Computed values

r2SCAN predicts that Cu3 Ga4 Y1 (space group P4/mmm, #123) has a states at the Fermi level per eV per atom of its element (Y 4d) of 0.72, a states at the Fermi level per eV per atom of its element (Cu 3d) of 0.10, a states at the Fermi level per eV per atom of its element (Ga 4s) of 0.044 and a states at the Fermi level per eV per atom of its element (Ga 4p) of 0.34. r2SCAN gives Al1 Co4 Ge3 (space group R3, #146) a net moment of 0.38 μB/atom.